DFT results

r2SCAN meta-GGA gives Y3Bi5O12 (yttrium bismuth oxide) (I-43m) an elastic constant C11 of 139 GPa, an elastic constant C12 of 34.8 GPa and an elastic constant C44 of 36.4 GPa.